First-principles data

compound	space group	method	calculated E_g^dir [eV]
SnB2O3F2	P31m	HSE06 hybrid DFT	5.97